Simulation summary

Calculations on Ca2LaFeO6 in Fm-3m with SCAN (remark: not the ground state) yield a magnetic moment per atom of 0.30 μB per atom.
Calculations on VNi5 in P4/mmm with r²SCAN+SOC yield a magnetic moment per atom of 0.47 μB per atom.
Calculations on CoC2N2SeS in Cm with r²SCAN+rVV10 yield a magnetic moment per atom of 0.43 μB per atom.
Calculations on antiperovskite Mn3CuN in Pm-3m with BEEF-vdW (remark: not the ground state) yield a magnetic moment per atom of 1.90 μB per atom.
With DFT-HSE06, we obtain for Heusler Co2MnSb a magnetic moment per atom of 1.51 μB per atom.
Calculations on Mn3Te4 in R-3m with rev-vdW-DF2+SOC yield a magnetic moment per atom of 1.79 μB per atom.
Calculations on Ni5Sn in Cmmm with r²SCAN-L yield a magnetic moment per atom of 0.22 μB per atom.
Calculations on InNiO2 in C2/m with vdW-DF-cx yield a magnetic moment per atom of 0.22 μB per atom.